Calculated properties

ωB97M-V//ωB97X-D3(BJ) run on the gas-phase dissociative ionization e⁻ + YEtCl2 → YCl2⁺ + C2H5 + 2 e⁻ (remark: not checked against measurements) finished: thermochemical threshold energy at 0 K = 9.41 eV
B2GP-PLYP-D3(BJ)//ωB97X-D3(BJ) run on the gas-phase ion-pair formation e⁻ + triaz → CH3CHNNNCH(CH3)2⁺ + CH3⁻ + e⁻, parent molecule: the neutral radical of the 1,3-diisopropyltriazenido ligand (remark: not checked against measurements) finished: thermochemical threshold energy at 0 K = 8.99 eV
CCSD(T)//ωB97X-D3(BJ) run on gas-phase electron-impact dissociative ionization e + GaCl3(CO) → GaCl2(CO)⁺ + Cl + 2e (remark: not checked against measurements) finished: thermochemical threshold energy at 0 K = 11.74 eV
ωB97M-V//ωB97X-D3(BJ) run on RuI(CO) + I⁺ + 2e⁻ channel in the electron ionization of gas-phase RuI2(CO) (remark: not checked against measurements; includes a large, rough spin-orbit shift; a ground state's spin is unsure) finished: thermochemical threshold energy at 0 K = 12.60 eV
r2SCAN-D4//ωB97X-D3(BJ) run on the gas-phase dissociative electron attachment e⁻ + TaOBr → TaBr⁻ + O (remark: not checked against measurements; a ground state's spin is unsure) finished: thermochemical threshold energy at 0 K = 7.04 eV
ωB97M-V//ωB97X-D3(BJ) run on gas-phase DEA reaction SnH3(NiPr2) + e⁻ → SnH2(NiPr2) + H⁻ (remark: not checked against measurements) finished: thermochemical threshold energy at 0 K = 2.25 eV
CCSD(T)//ωB97X-D3(BJ) run on dissociative electron capture by Sb(SiH3) to form Sb + SiH3⁻ in the gas phase (remark: not checked against measurements) finished: thermochemical threshold energy at 0 K = 0.69 eV
B2GP-PLYP-D3(BJ)//ωB97X-D3(BJ) run on reaction Ir(O)H(g) + e⁻ → IrO⁻(g) + H(g) (remark: not checked against measurements) finished: thermochemical threshold energy at 0 K = 0.98 eV